* La$_{5}$SnBi$_{4}$ (I4/m): r²SCAN+rVV10 bulk modulus 52 GPa